Simulation summary

Ruddlesden-Popper Ba2ZrO4, (001) film at +2% biaxial strain, space group P42/ncm, the ideal Ruddlesden-Popper cell's axes a ≤ b
functional: DFT (LDA)
remark: the same calculation in PBEsol on the r2SCAN+rVV10 structure missed its lab check
optical permittivity along a: 4.48
optical permittivity along b: 4.48
optical permittivity along c: 4.63

rutile TiO2, (100) film strained 25% of the way to the lattice of IrO2, space group P42/mnm, the ideal rutile cell's axes
functional: DFT (LDA)
remark: the same calculation in PBEsol on the r2SCAN+rVV10 structure missed its lab check
optical permittivity along a: 7.60
optical permittivity along b: 7.61
optical permittivity along c: 8.91